Calculated properties

When the reaction Si-H* + SiMe3(NEt2) → Si-SiMe3* + HNEt2 (ligand exchange on a hydrogen-ended surface) on Si(100)-(2×1) with H-Si-Si-H surface dimers (1.18 nm² cell) is calculated with rev-vdW-DF2//r2SCAN+rVV10 (remark: not checked against measurements), the adsorption energy before reaction (negative if bound) is -0.56 eV, the reaction energy (from the separated reactants to the separated products) is -0.01 eV, the reaction energy (from the separated reactants to the adsorbed products, before desorption) is -0.33 eV and the desorption energy of the gaseous product is 0.33 eV.
When the reaction O-H* + SiH3(NiPr2) → O-SiH3* + HNiPr2 (first ligand exchange) on amorphous SiO2 with 4.1 OH/nm² (1.45 nm² cell) is calculated with r2SCAN+rVV10 (remark: not checked against measurements; one patch of a glass that a learned potential made; the reference surface relaxed to a lower form), the adsorption energy before reaction (negative if bound) is -1.10 eV, the reaction energy (from the separated reactants to the separated products) is -0.71 eV, the reaction energy (from the separated reactants to the separated products, at the best site found) is -0.82 eV, the reaction energy (from the separated reactants to the adsorbed products, before desorption) is -1.21 eV and the desorption energy of the gaseous product is 0.51 eV.
When the reaction GeH4(g) + Cl* → GeH3* + HCl(g) (exchange with a surface group; the two bonds swap partners) at a surface Ge atom next to Si on Cl-covered Si(001)-2×1 (2.36 nm² cell) is calculated with HSE06-D3(BJ)//r2SCAN+rVV10 (remark: not checked against measurements), the adsorption energy before reaction (negative if bound) is -0.19 eV, the reaction energy (from the separated reactants to the separated products) is -0.04 eV and the reaction energy (from the separated reactants to the adsorbed products, before desorption) is 0.09 eV.
When the reaction PH3(g) + H* → PH2* + H2(g) (exchange with a surface group; the two bonds swap partners) at a surface Ge atom on Ge(110) surface with H termination (1.36 nm² cell) is calculated with RPBE//r2SCAN+rVV10 (remark: not checked against measurements), the adsorption energy before reaction (negative if bound) is 0.07 eV, the reaction energy (from the separated reactants to the separated products) is -0.01 eV, the reaction energy (from the separated reactants to the adsorbed products, before desorption) is 0.00 eV and the desorption energy of the gaseous product is -0.01 eV.
When the ligand transfer F* + TiCl4 → Cl* + TiFCl3, which hands Cl to a top Al atom (originally bonded to 2 O and 2 F) on α-Al2O3(0001) slab with a fluorinated surface holding 10.2 F per nm² (1.37 nm² cell) is calculated with RPBE//r2SCAN+rVV10 (remark: not checked against measurements; the starting site has a lower form), the adsorption energy before reaction (negative if bound) is 0.26 eV, the reaction energy (from the separated reactants to the separated products) is 0.01 eV, the reaction energy (from the separated reactants to the adsorbed products, before desorption) is 0.33 eV and the desorption energy of the gaseous product is -0.32 eV.
When the etch step (*N)2(*NH)SiF + H2O(g) → (*N)2SiF(OH)···*NH2 (H2O adding across the Si-N back bond (to *NH); biaxially strained by +4%) on β-Si3N4(0001) surface with 6.0 NH2 groups and 6.0 NH groups per nm² (1.62 nm² cell) is calculated with HSE06-D3(BJ)//r2SCAN+rVV10 with a ωB97M-V cluster correction (remark: not checked against measurements), the adsorption energy before reaction (negative if bound) is -0.40 eV and the reaction energy (from the separated reactants to the product) is 0.52 eV.